Computed values

crystal; space group; theory; computed band gap [eV]
Ca₃FeAlSi₃O₁₂; Ia3̄; HSE06; 4.1